rock-salt HfC (Fm-3m), at 3 GPa | DFT (PBEsol) | Poisson's ratio (Hill average): 0.206 | longitudinal speed of sound in a polycrystal: 6.371 km/s | transverse speed of sound in a polycrystal: 3.876 km/s | elastic Debye temperature: 554.4 K [observed: HfC (NaCl type, Fm-3m) at ambient pressure: Debye temperature = 552 K (from elastic constants); HfC (rock salt, Fm-3m) at ambient pressure: Poisson's ratio = 0.17]